| Formula | Space group | Case | Functional | Result |
|---|---|---|---|---|
| KYSiS4 | P21 | - | HSE | calculated least direct gap 3.88 eV |
| KSrGeF7 | C2 | gap: G0W0 | the Bethe-Salpeter equation (on r²SCAN's bands) | binding energy of the lowest singlet exciton by the Bethe-Salpeter equation 1.742 eV; height of the first bright exciton above the lowest singlet 363 meV; separation of the lowest singlet from the first that isn't dark 60 meV; total oscillator strength of the first bright exciton 0.13 per nm³; best-polarised oscillator strength of the first bright exciton 0.4 per nm³; height of the lowest singlet exciton above the lowest triplet 278.3 meV |
| NaBa2NH2 | R-3m | - | r²SCAN+rVV10 | volume 20 Å³ per atom |
| NaCa3N | P3m1 | - | GGA-PBEsol | net magnetic moment 0.0 μB per atom |
| YRh4B | P6/mmm | - | r²SCAN | formation energy -0.6 eV per atom |
| Ti2O3S | C2/m | - | r²SCAN | calculated band gap 0.9 eV |
| Zr6RuTe2 | P-62m | - | r²SCAN+rVV10 | formation energy -0.7 eV per atom |
| Y2RhIr | Fm-3m | - | r²SCAN | logarithmic mean energy of the phonons that couple in r2SCAN 12.3 meV; product of λ and the phonons' mean square energy in r2SCAN 18 meV² |
| Mg2NiGeO5 | Cm | - | r²SCAN | density 4.86 g/cm³; energy above competing phases 151 meV/atom; cohesive energy 5.01 eV/atom |
| LiPt2Cd | Fm-3m | - | r²SCAN | lowest optical vibration at Γ 102 cm⁻¹; highest vibration at Γ, without the longitudinal shift 354 cm⁻¹ |
| LuCuCd2Se4 | P3m1 | temperature: 300, bands: hse06, carriers: electrons, doping: 19 | phonons at Γ and the response to a field (r²SCAN+rVV10) | static permittivity, as AMSET was given it 12.4; polar phonon's effective energy 23 meV |
| Ti5CuSb3 | P63/mcm | - | PBEsol, quasi-harmonic to first order | mean linear thermal expansion from 300 to 1000 K by PBEsol 11.3 10⁻⁶/K; mean linear thermal expansion at 300 K by PBEsol 10.5 10⁻⁶/K; mean Grüneisen parameter at 300 K by PBEsol 1.78; thermal pressure coefficient at 300 K by PBEsol 4.08 MPa/K |